Computed values

We ran SOGGA on PtRuSc$_{2}$ [No. 123] (+2% biaxial strain in the (100) plane) (remark: doubtful) and found that its average DOS within approximately ±0.2 eV of the Fermi level is 0.234 states/eV per atom and its mean Fermi speed is 5.199 10⁵ m/s. We ran GGA-PBEsol on Ru2Al3 [I4/mmm] (+2% uniaxial strain along [100], other dimensions held) (remark: without LO-TO splitting) and found that its top zone-centre optical mode is 407 1/cm. When methane [No. 217] (at 2 GPa) is calculated with HSE06+D3, the average nearest-neighbour interatomic distance is 1.086 angstrom, the shortest C–X distance (X in the first shell) is 1.086 angstrom and the longest C–neighbour distance in the first coordination sphere is 1.086 angstrom. When CoLa$_{2}$MnSi$_{6}$ [No. 38] (-0.75% biaxial strain in the (001) plane) is calculated with r2SCAN meta-GGA (remark: without LO-TO splitting), the top zone-centre optical mode is 390 1/cm.